Computed values

Formula  Theory  Rh-O distance in the transition state (breaking bond) [Å]  Magnitude of the transition state's imaginary frequency (rigid slab) [cm-1]  Net Bader charge on the adsorbate in the transition state [e]  Zero-point correction to the forward barrier [eV]
Rh(CO)2* → Rh(CO)* + CO* on Rh(111)  rev-vdW-DF2  3.14  58  -0.35  -0.01